Calculations on a Zr atom (bonded to 7 O at 2.01 to 2.63 Å; 2.5 Å from the defect's centre; 1.5 Å into the orthorhombic Hf0.5Zr0.5O2 from the interface) at an O vacancy with added N (charge +3; spin moment 2 μB; 0.1 Å into the orthorhombic Hf0.5Zr0.5O2 from the interface) in a stack of interface model of orthorhombic Hf0.5Zr0.5O2(100) on a-SiO2 with HSE06 ΔSCF (remark: atoms' shifts narrowly missed their lab check; one small model of the interface; the alloy is an ordered stand-in; the mean of any spin-split line; includes a wider rearrangement of the stack; atoms move off their sites) yield a core-level Zr 3d binding-energy shift (relative to the mean line inside the orthorhombic Hf0.5Zr0.5O2 without the defect) of 1.07 eV. With r2SCAN ΔSCF on HSE06 geometries, we obtain for a Zr atom (bonded to 6 O at 2.02 to 2.24 Å; 2.1 Å from the defect's centre; 0.8 Å into the amorphous ZrO2 from the interface) at an O vacancy (charge +2; 1.9 Å into the amorphous ZrO2 from the interface) in a stack of amorphous ZrO2 film on amorphous Al2O3 (remark: atoms' shifts narrowly missed their lab check; one small model of the interface; includes a wider rearrangement of the stack; atoms move off their sites; the defect has rebonded away from its first site) a core-level Zr 3d binding-energy shift (relative to the mean line inside the amorphous ZrO2 without the defect) of 0.67 eV. Calculations on a Hf–O defect pair (Hf_Zr–O_i) in baddeleyite (zirconia) (charge -2, atom: Zr with 8 O at 2.07 to 2.40 Å, 2.1 Å from the defect) with PBEsol ΔSCF on r2SCAN geometries (remark: such values missed their lab check, which had only other elements) yield a core-level Zr 3d binding-energy shift (relative to the perfect crystal) of -0.57 eV.